{"compound": "Tm4FeSbO10", "space_group": "Pm", "method": "r2SCAN+U", "remark": "4f moments left out", "largest atomic moment [μB]": 3.83, "magnetisation [T]": 0.00, "lead of parallel spins over the best other order [meV per magnetic atom]": -116}
{"compound": "SrInRuO5", "space_group": "P2_12_12_1", "method": "r²SCAN", "largest atomic moment [μB]": 1.42, "magnetisation [T]": 0.00, "lead of parallel spins over the best other order [meV per magnetic atom]": -40.4}
{"compound": "Fe2W2O9", "space_group": "R-3c", "method": "r²SCAN", "largest atomic moment [μB]": 3.86, "magnetisation [T]": 0.00, "lead of parallel spins over the best other order [meV per magnetic atom]": -24}
{"compound": "CuHgO2", "space_group": "P21/c", "method": "r2SCAN+rVV10", "largest atomic moment [μB]": 0.60, "magnetisation [T]": 0.00, "lead of parallel spins over the best other order [meV per magnetic atom]": -23.4}